When Mg2VCo5B2 in P4/mbm is calculated with r2SCAN, the mean Bader charge on magnesium atoms is 1.62 e, the mean Bader charge on vanadium atoms is 0.93 e, the mean Bader charge on cobalt atoms is -0.62 e and the mean Bader charge on boron atoms is -0.54 e. When EuY2Cu2Al7 in R-3m is calculated with r2SCAN, the mean Bader charge on europium atoms is 1.25 e, the mean Bader charge on yttrium atoms is 1.41 e, the mean Bader charge on copper atoms is -1.61 e and the mean Bader charge on aluminum atoms is -0.12 e.